Simulation summary

We ran r²SCAN on Zr2AlN MAX phase and found that its net magnetic moment is 0.00 μB per atom.
We ran HSE on La3ScO6 in Ia-3 and found that its net magnetic moment is 0.00 μB per atom.
We ran r²SCAN on ZrIrSi in Pnma and found that its net magnetic moment is 0.00 μB per atom.
We ran r²SCAN on Ag6Au3In in P21/m and found that its net magnetic moment is 0.00 μB per atom.
We ran r²SCAN on ordered Cd0.8Zn0.2S in Cmc21 and found that its net magnetic moment is 0.00 μB per atom.
When Nb4GaB in P4/mcc is calculated with r²SCAN, the net magnetic moment is 0.00 μB per atom.
We ran r²SCAN on MnRhSi in Pnma (remark: the magnetic order is undecided) and found that its net magnetic moment is 1.28 μB per atom.
We ran r²SCAN on InIrO4 in P21/c and found that its net magnetic moment is 0.00 μB per atom.
We ran r²SCAN on Pd5AlP in P4/mmm and found that its net magnetic moment is 0.00 μB per atom.
We ran r²SCAN on Zr6CoAl2 in P-62m (remark: the magnetic order is undecided) and found that its net magnetic moment is 0.14 μB per atom.
When Rb2Mg2S3 in C2/m is calculated with HSE, the net magnetic moment is 0.00 μB per atom.
When CsP3O8 in P-1 is calculated with r2SCAN+rVV10, the net magnetic moment is 0.00 μB per atom.
We ran r²SCAN on MnNi4Zn3 in I4/mmm and found that its net magnetic moment is 0.60 μB per atom.
When BiNiO4 in I41md is calculated with r2SCAN+U, the net magnetic moment is 0.17 μB per atom.
When corundum-type Lu2S3 is calculated with r²SCAN, the net magnetic moment is 0.00 μB per atom.
When Cs2ReCl6 in Fm-3m is calculated with r2SCAN+rVV10, the net magnetic moment is 0.00 μB per atom.
We ran r²SCAN on Ba2ZnF6 in Cmce and found that its net magnetic moment is 0.00 μB per atom.
When Zn2P2S6 in C2/m is calculated with r2SCAN+rVV10, the net magnetic moment is 0.00 μB per atom.
We ran r2SCAN+U on LiFeSi2O6 in C2/c and found that its net magnetic moment is 0.00 μB per atom.
We ran r2SCAN+rVV10 on Li2BeI4 in I-42m and found that its net magnetic moment is 0.00 μB per atom.
When Sr2Sb in I4/mmm is calculated with r2SCAN+rVV10, the net magnetic moment is 0.00 μB per atom.
When La5Si2Te2 in Cmce is calculated with r²SCAN, the net magnetic moment is 0.00 μB per atom.
We ran r²SCAN on SrTiGeO5 in P21/c and found that its net magnetic moment is 0.00 μB per atom.
When orthorhombic Sr2Ge is calculated with r²SCAN, the net magnetic moment is 0.00 μB per atom.